Calculated properties

bare W(110), H2O adsorbed on a full inhibitor layer of 3-hexyne (bound by hexyne → C6H9* + ½ H2; 3.4 per nm²), 1.48 nm² cell by r²SCAN+rVV10 → closest approach of the molecule's O to any surface W atom 2.17 Å, largest O-H bond stretch on adsorption 4 %, net molecular charge in the adsorbed state (Bader partitioning) -0.01 e